DFT results

Calculations on the transition state of the gas-phase abstraction Rh(cod)Cp + F → Rh(cyclo[CH2CH2CHCHCH2CHCHCH])Cp + HF (doublet path; cod: 1,5-cyclooctadiene) with ωB97X-D3(BJ) yield an absolute frequency of the imaginary mode of 1440 cm-1, an additional inter-reactant Rh–F bond distance of 2.78 angstrom, a MBO of the extra Rh–F bond between the two reactants of 0.19, a Hirshfeld charge of the first reactant fragment of 0.40 e and a net spin population (α − β) on the first reactant moiety of 0.94.
With r2SCAN+rVV10, we obtain for the band of the bend of OH bonded to two Zn (mixed with the bend of OH bonded to Ga and In; the lower in wavenumber of 2 such; one mode per cell) at the reacting site before the step O-H* + O-SiH2(NEt2)* → (O)2SiH2* + HNEt2 (earlier: SiH2(NEt2)2 binds at O-H and loses NEt2 as HNEt2) on a-InGaZnO<sub>4</sub> (6.9 OH/nm²) (cell area 1.2 nm²) (remark: not checked against measurements; one small patch, and a learned potential made the glass) an infrared intensity I<sub>⊥</sub> (per cell, field perpendicular to the surface plane) of 1.1 km/mol.
Calculations on an O atom (bonded to 1 In and 2 Ga; 3.04 Å from the defect) at an O vacancy (charge 0; the missing O was bonded to 1 Ga and 3 Zn; nearest metals Ga at 1.6 Å, Zn at 1.7 Å, Zn at 1.9 Å, Zn at 2.4 Å and Zn at 3.4 Å) in non-crystalline In–Ga–Zn oxide with [In]:[Ga]:[Zn] = 2:1:3 with r2SCAN (remark: not checked against measurements; a learned potential made the glass; with the core hole its sign may differ) yield an initial-state oxygen 1s core-electron binding energy minus its mean value in the film without defects of -0.02 eV and a ΔE<sub>B</sub>(O 1s, initial state) with respect to the same site in the defect-free cell of -0.12 eV.
With ωB97M-V//PBE0-D3(BJ), we obtain for the gas-phase reaction Y(OMe)3 + NH3 → Y(NH2)(OMe)2 + MeOH (remark: not checked against measurements) a reaction Gibbs energy, Δ<sub>r</sub>G, at T = 700 K and p = 1 bar of 66 kJ mol⁻¹.
Calculations on a Zn atom (bonded to 4 O; 3.28 Å from the defect) at interstitial H (charge +1; as a hydroxyl; nearest metals Zn at 2.3 Å, Zn at 2.5 Å, In at 2.7 Å, In at 2.7 Å and In at 2.7 Å) in amorphous InZnO_x (In/Zn = 1/2) with r2SCAN (remark: such values missed their lab check; a learned potential made the glass) yield a ⁶⁷Zn quadrupole coupling constant (C_Q) of 17.8 MHz and an EFG tensor asymmetry of 0.86.
Calculations on the recoil ejection of Si from the surface of amorphous SiO<sub>2</sub> bearing OH, in a rearranged configuration (kick along the outward normal to the Si atom and not to its ligands, which has 4 Si-O bonds to the surface or its ligands and lies 2.57 Å below the highest atom, 1.45 nm² cell at 0 K) with HSE06 on r2SCAN geometries (remark: not checked against measurements; a learned potential made the glass) yield an unrelaxed removal energy of neutral Si (all atoms fixed) of 21.03 eV.
Calculations on isolated Fe(ads) at step B (triangular microfacet) of Ir(111) with PBEsol yield a step attachment energy at the ascending step edge, relative to the terrace (negative if bound to the step) of -0.819 eV.
With r2SCAN+rVV10 with HSE06 band edges, we obtain for arsenic replacing selenium (As<sub>Se</sub>) in ordered Mg<sub>0.5</sub>Zn<sub>0.5</sub>Se (P-4m2, No. 115) (chemically ordered alloy) (remark: a charge may not be stable; a further charge may be stable; this method missed its lab check) an upper limit of the stable charge-state range of 4 e.
With RPBE//rev-vdW-DF2, we obtain for SiH<sub>3</sub>CH<sub>3</sub> on N(CH<sub>3</sub>)<sub>2</sub>-precovered (4.0 nm⁻²) Si-terminated tetragonal MoSi<sub>2</sub>(112) (surface cell area 1.24 nm²) (remark: the same calculation in rev-vdW-DF2 missed its lab check on clean surfaces) a ΔE<sub>ads</sub> (negative for stable adsorption) of 0.20 eV and a shift in adsorption energy vs. the clean surface (positive if weaker) of 0.06 eV.
With r2SCAN+rVV10, we obtain for atomic F adsorbed on bare diamond(100), with symmetric dimers (2×1) (coverage of 0.99 nm⁻²) a vacuum level shift upon adsorption of 0.15 eV.
Calculations on the reaction Al-O + NH3 → Al-NH2 + H-O of one molecule with one Al-O bond in a-Al<sub>3</sub>O<sub>3</sub>N (one typical site, r(Al–O) = 1.77 Å, CN of attacked Al = 3 O + 1 N, CN of leaving O = 3 Al, θ(Al–O–Al) = 112°, 114° from the reacting bond) with transition-state theory on r2SCAN+rVV10 (remark: not checked against measurements; a learned potential made the glass; other bonds change too; the search is unsure in glasses with a metal; includes the molecule's move from another atom, where it may react more easily; the attacked bond doesn't fully break; a higher saddle may lie on the way; no tunnelling or back reaction) yield a log10 of the rate constant in s⁻¹ from the pre-reaction complex at 400 °C of -5.0 and a log10 of the rate constant in s⁻¹ from the pre-reaction complex at 900 °C of 2.9.
With rev-vdW-DF2//r2SCAN+rVV10, we obtain for the reaction 2 N(surface) + 3 H2O(g) → 3 O(surface) + 2 NH3(g) on β-Si<sub>3</sub>N<sub>4</sub>(0001), bare and rearranged, with 2.7 groups of 2 N per nm² each exchanged for 3 O (1.50 nm² surface cell) (remark: not checked against measurements; a rebuilt layer, which a real surface needn't reach; its edge-sharing tetrahedra may be unusually reactive) a coverage-averaged reaction energy, 2.0 nm⁻² → this coverage of -5.34 eV.
Calculations on an O atom (bonded to 3 In and 1 Zn; 2.80 Å from the defect) at an O vacancy holding two H (charge +2; as one H on metal and a hydroxyl; the missing O was bonded to 3 In and 1 Ga; nearest metals Ga at 1.8 Å, In at 2.2 Å, In at 2.5 Å, In at 2.8 Å and In at 3.6 Å) in non-crystalline In–Ga–Zn oxide with [In]:[Ga]:[Zn] = 10:1:1 with r2SCAN (remark: such values missed their lab check; a learned potential made the glass; includes a lasting rearrangement of the glass) yield a C_Q (e²qQ/h) of ¹⁷O of 3.61 MHz and an EFG tensor asymmetry of 0.54.
With r2SCAN, we obtain for an In atom (bonded to 4 O and 1 H; to 5 O without the defect; 1.85 Å from the defect) at interstitial H (charge -1; as H on metal; nearest metals Zn at 1.8 Å, In at 1.9 Å, Zn at 2.3 Å, Zn at 2.9 Å and In at 3.5 Å) in amorphous InZnO_x (In/Zn = 2/1) (remark: such values missed their lab check, which had only other elements; a learned potential made the glass; usually not the lowest form at this charge) a ¹¹⁵In quadrupole coupling C_Q (eQV_zz/h) of 263 MHz and an EFG tensor asymmetry of 0.55.
With r2SCAN, we obtain for an arsenic–chlorine defect pair (As<sub>Si</sub>–Cl<sub>C</sub>) in 4H-CSi (4H polytype, charge +2, on the Si site with 4 C at 1.89 to 1.90 Å and the C site with 4 Si at 1.89 Å, atom: C with 3 Si at 1.88 to 1.91 Å and 1 As at 1.91 Å, 1.9 Å from the defect) a ground-state Bader charge of C of -2.24 e and a change in C Bader charge relative to the perfect crystal of 0.49 e.
Calculations on an O atom (bonded to 2 In and 2 Zn; 3.99 Å from the defect) at an O vacancy (charge 0; the missing O was bonded to 1 In and 3 Zn; nearest metals Zn at 1.7 Å, Zn at 1.9 Å, Zn at 2.0 Å, In at 2.6 Å and Zn at 3.1 Å) in amorphous In-Zn oxide (In:Zn = 1:5) with HSE06 on r2SCAN geometries (remark: such values missed their lab check; a learned potential made the glass; it may ionize in a larger cell) yield a C_Q (e²qQ/h) of ¹⁷O of -2.83 MHz.
With r2SCAN ΔSCF on r2SCAN+rVV10 geometries, we obtain for an O atom (bonded to H and C; donating an H bond to O) of intact adsorbed acetic acid on (0001) face of hexagonal-phase La<sub>2</sub>O<sub>3</sub> after hydroxylation, with OH at an areal density of 10.0 nm⁻² (surface coverage 0.83 nm⁻²) (remark: its lab check passed, but had no case like this; one of several forms of this termination; the surface is metastable, as it has a lower form; at best metastable, as a reacted form is lower; a bond of the surface opens; a little less sure, as it converged slowly) an E<sub>B</sub>(O 1s) (adsorbate-free surface E<sub>vac</sub> = 0, calibrated to one experimental line) of 535.64 eV.
Calculations on the gas-phase oxidative addition Rh(EtCp)(CO) + GeH4 → RhH(EtCp)(GeH3)(CO) with r2SCAN-D4//ωB97X-D3(BJ) (remark: the same calculation in ωB97M-V missed its lab check on transition metals' reaction enthalpies) yield a heat of reaction ΔH at 298 K of -219.1 kJ mol⁻¹.
With r2SCAN, we obtain for the recoil ejection of TiO from the surface of initially bare TiN(100), then modified (N replaced by O: 2.8 per nm²) (kick along the outward normal to the group TiO as a whole with ligands that it shared with its neighbours, which has 3 Ti-N, 1 Ti-O and 4 O-Ti bonds to the surface and whose Ti lies 0.22 Å below the highest atom, 0.71 nm² cell at 0 K) a mean partial charge from Bader analysis on the nitrogen attached to it before momentum transfer of -1.76 e, a mean partial charge from Bader analysis on the oxygen attached to it before momentum transfer of -1.42 e and a mean partial charge from Bader analysis on the titanium attached to it before momentum transfer of 1.74 e.
Calculations on a calcium–chlorine defect pair (Ca<sub>Zr</sub>–Cl<sub>O</sub>) in monoclinic O<sub>2</sub>Zr (charge -2, spin 1/2, on the O site with 3 Zr at a mean 2.09 Å, about C1 symmetry, nucleus: Zr with 7 O at 2.07 to 2.29 Å, 3.11 Å from the atom with the most spin) with DD-PBE0 on HSE06 geometries (remark: not checked against measurements) yield a C<sub>Q</sub>(⁹¹Zr) of 11.4 MHz.
With HSE06 + one-dimensional multiphonon theory, we obtain for Ir on Ga's site in β-Ga2O3 (C2/m) (on the Ga site with 6 O neighbours at a mean 2.00 Å, net spin 1 μB at charge +1 and 0 μB at charge 0) (remark: other routes probably dominate; such values missed their lab check badly, and real capture can be far faster) a direct multiphonon electron capture cross-section at 300 K, charge state +1 of 1.8e-19 cm², a direct multiphonon electron capture cross-section at 150 K, charge state +1 of 1.6e-19 cm², a direct multiphonon electron capture cross-section at 450 K, charge state +1 of 3.6e-19 cm², a C<sub>n</sub> (300 K, direct multiphonon capture, defect charge q = +1 before capture) of 4.1e-12 cm³/s and an E<sub>a</sub> of the electron capture cross section around 300 K, defect initially in charge state +1 of 0.03 eV.
With r2SCAN, we obtain for N diffusion along the coincidence interface of Mo(110) with N-terminated WC-type TaN(0001) (15:14 supercell match, relative rotation 0.4°, with the strain (1.4% and -0.7%) applied to TaN) (remark: this method missed its lab check; an idealized interface) a Q = E<sub>f</sub> + E<sub>m</sub> along [-111] (E<sub>f</sub> = 0 if no defect must form) of 2.43 eV, a Q = E<sub>f</sub> + E<sub>m</sub> along [1-12] (E<sub>f</sub> = 0 if no defect must form) of 2.43 eV, a minimum activation energy over directions, referenced to bulk diffusion of 1.64 eV and a difference between grain-boundary and bulk activation energies plus segregation energy (lowest-barrier direction) of -0.52 eV.
With r2SCAN-D4/SMD//B3LYP-D4, we obtain for the aqueous reaction Ga(OH)<sub>2</sub>(H<sub>2</sub>O)-OSi(OH)<sub>3</sub> + F⁻ (Ga–O cleavage, Ga silicate cluster model) (plus 3 explicit H2O, etchant conc. 1 M, route beginning with attachment of the incoming group to the metal) (remark: this method missed its lab check; the change with temperature is unreliable; the metal has fewer neighbors than in many solids, so may react far more easily than its film; the metal may hold too few waters; ωB97M-V's barriers on metals are below measured ones; forms with a further bridge, which can be much lower, were left out) a log₁₀(k<sub>TST</sub>/s⁻¹) per bond (80 °C, [etchant] = 1 M) of 7.0.
With optB86b-vdW on r2SCAN geometries, we obtain for rhenium diffusion via vacancies in Al<sub>3</sub>Ru<sub>2</sub> (I4/mmm, No. 139) (substitutional on the Al site, paired with V_Al) (remark: not checked against measurements; activation energies built on it missed their lab check) a migration energy in the (001) plane of 1.09 eV, an upper-bound activation energy for migration in three dimensions of 3.79 eV and an energy of the highest solute–vacancy exchange transition state above the lowest-energy solute–vacancy pair of 1.09 eV.
Calculations on Ge on Zn's site in zinc-blende ZnS (F-43m) (charge 0, atom: S with 3 Zn at 2.31 to 2.32 Å and 1 Ge at 2.57 Å, 2.6 Å from the defect) with r2SCAN ΔSCF (remark: such values missed their lab check, which had only other elements) yield a S 2p XPS chemical shift relative to the defect-free host of -0.41 eV, a S 2p initial-state CLS vs. defect-free bulk of -0.15 eV and a final-state term of the S 2p CLS (referenced to the defect-free bulk) of -0.26 eV.
With r2SCAN+rVV10, we obtain for an O atom (in C5CrO5; bonded to C; O-C 1.15 Å) of the adsorbed product of the step Cr(CO)6 → Cr(CO)5* + CO on hydroxylated m-HfO<sub>2</sub>(-111) with terminal and bridging OH coverages of 2.3 and 2.3 nm⁻² (surface coverage 0.76 nm⁻²) (remark: the product may have lower forms) a height above the topmost non-hydrogen atom of the adsorbate-free surface of 4.6 angstrom.
Calculations on chromium replacing yttrium (Cr<sub>Y</sub>) in YAG (Al<sub>5</sub>O<sub>12</sub>Y<sub>3</sub>) with r2SCAN with HSE06 band edges (remark: a further charge may be stable; this method missed its lab check) yield a minimum stable charge state of -1 e.
With HSE06, we obtain for interstitial nitrogen (N<sub>i</sub>) in antimonselite (Sb<sub>2</sub>Se<sub>3</sub>) (chemical potentials referenced to the elemental phases) (remark: a lower state may be missing; not checked against measurements) a formation energy for E<sub>F</sub> in the middle of the band gap of 2.33 eV, a favoured charge state with the Fermi energy at the middle of the band gap of -1 e, a defect formation energy of the +3 charge state for E<sub>F</sub> at the valence band edge of 1.52 eV, a defect formation energy of the +1 charge state for E<sub>F</sub> at the valence band edge of 2.18 eV, a defect formation energy of the -1 charge state for E<sub>F</sub> at the valence band edge of 3.05 eV and a defect formation energy of the -3 charge state for E<sub>F</sub> at the valence band edge of 5.20 eV.
With r2SCAN on r2SCAN+rVV10 geometries, we obtain for an isolated TiO<sub>2</sub>(101) slab of 6 cation layers cleaved from bulk anatase (I41/amd) (p(2×1), clean surfaces, 2 Nd on Ti sites plus 1 O vacancy per 39 Å², dopants one cation layer below the surface) (remark: the same calculation in r2SCAN+rVV10 missed its lab check; includes a move of the O vacancy to the surface) an E<sub>seg</sub> (vs. film center, < 0 favorable) of -0.096 eV per Nd.
With r2SCAN+rVV10//rev-vdW-DF2, we obtain for TiBr4 adsorbed on Al-terminated γ-TiAl(110) precovered with 8.8 CH3 per nm² (surface cell area 1.37 nm²) (remark: the same calculation in rev-vdW-DF2 missed its lab check on clean surfaces; the surface itself rearranges; the energy of spin polarization is rev-vdW-DF2's; the layer rearranges into a lower form than its reference; the search may have missed a lower arrangement of the layer; may include a further rebuilding of the surface; the layer is metastable; the slab's lower magnetic state isn't used) a ΔE<sub>ads</sub> (negative for stable adsorption) of -0.67 eV.
Calculations on the reaction Hf(hfac)4* → Hf vacancy + Hf(hfac)4(g) at a top Hf atom (originally bonded to 6 F; already out on the surface, 6.3 Å from its lattice site) on m-HfO<sub>2</sub>(-111) fluorinated to 18.3 F per nm² (surface: rebuilt, cell area: 1.31 nm²) with r2SCAN+rVV10 (remark: not checked against measurements; crowded by its periodic images; the surface has many rebuilt forms, and lower ones may exist; the surface is metastable, as it has a lower form) yield an energy required for desorption of the etch product of 2.83 eV.
With r2SCAN, we obtain for an In atom (bonded to 6 O; 3.00 Å from the defect) at interstitial H (charge +1; as a hydroxyl; nearest metals In at 2.3 Å, In at 2.5 Å, In at 2.8 Å, In at 2.8 Å and In at 2.8 Å) in amorphous InGaO_x (In/Ga = 2/1) (remark: not checked against measurements; a learned potential made the glass; without the cell's charged background, about 0.2 eV higher per unit of positive charge; with the core hole its sign may differ) an initial-state indium 1s core-electron binding energy minus its mean value in the film without defects of 0.08 eV and a ΔE<sub>B</sub>(In 1s, initial state) with respect to the same site in the defect-free cell of -0.21 eV.